{"formula": "monoclinic HfO2", "sg": "P21/c", "case": "La on Hf's site next to W on Hf's site, charge -1, spin 1, about C1 symmetry, nucleus: Hf with 7 O at 1.98 to 2.35 Å, 3.46 Å from the atom with the most spin", "xc": "DD-PBE0 on HSE06 geometries", "net unpaired spin inside the atomic Voronoi polyhedron [electrons]": 0.013}